Q: What does HSE06 ΔSCF on r2SCAN+rVV10 geometries give for a surface O atom (bonded to 3 Al, and to Ga of the adsorbate; 0.5 Å below the adsorbate-free surface's top heavy atom) beside reacted GaMe3 (split into C2H6Ga (on O) and CH3 (on Al)) on bare amorphous Al2O3 (coverage 0.90 per nm²) (remark: its lab check passed, but had no case like this; one small patch, and a learned potential made the glass; other products may be lower)?
A: The BE(O 1s) relative to E$_{vac}$ of the surface prior to adsorption (single-line experimental calibration) is 536.52 eV and the E$_{B}$(O 1s) − E$_{B}$(substrate O 1s) is -0.30 eV.

Q: What does r2SCAN ΔSCF on r2SCAN+rVV10 geometries give for a surface O atom (bonded to 2 Hf, and to Si of the adsorbate; 0.1 Å above the adsorbate-free surface's top heavy atom) beside intact adsorbed Si2Cl6 on bare monoclinic HfO2(-111) (coverage 0.76 per nm²) (remark: its lab check passed, but had no case like this; at best metastable, as a reacted form is lower)?
A: The BE(O 1s) relative to E$_{vac}$ of the surface prior to adsorption (single-line experimental calibration) is 536.26 eV, the E$_{B}$(O 1s) − E$_{B}$(substrate O 1s) is 0.78 eV, the O 1s CLS in the initial-state approximation, relative to the substrate peak is 0.26 eV and the final-state term of ΔE$_{B}$(O 1s) relative to the substrate peak is 0.52 eV.

Q: What does PBEsol ΔSCF on r2SCAN+rVV10 geometries give for an O atom (bonded to H and C, and to Zn of the surface; accepting an H bond from O, donating an H bond to O) of intact adsorbed acetylacetone (enol) on hydroxylated wurtzite ZnO(0001) (5.6 bridging OH/nm²) (adsorption density 0.92 nm⁻²) (remark: the slab has an unscreened polarization field; the slab's own field lowers the top's lines by roughly 0.2 eV against the substrate's; at best metastable, as a reacted form is lower; a bond of the surface opens)?
A: The BE(O 1s) relative to E$_{vac}$ of the surface prior to adsorption (single-line experimental calibration) is 535.61 eV and the E$_{B}$(O 1s) − E$_{B}$(substrate O 1s) is 2.09 eV.

Q: What does PBEsol ΔSCF on r2SCAN+rVV10 geometries give for a surface O atom (bonded to H and Si, and to In of the adsorbate; 0.1 Å above the adsorbate-free surface's top heavy atom) beside the adsorbed product of the step O-InMe2* → O-In(CH2)* + CH4 (earlier: InMe3 binds at O-H and loses Me as CH4) on silanol-terminated SiO$_{2}$ (α-cristobalite, (101) face) with 4.9 single ≡Si–OH sites per nm² (adsorption density 0.61 nm⁻²) (remark: its lab check passed, but had no case like this; the product may have lower forms)?
A: The BE(O 1s) relative to E$_{vac}$ of the surface prior to adsorption (single-line experimental calibration) is 539.06 eV and the E$_{B}$(O 1s) − E$_{B}$(substrate O 1s) is 1.12 eV.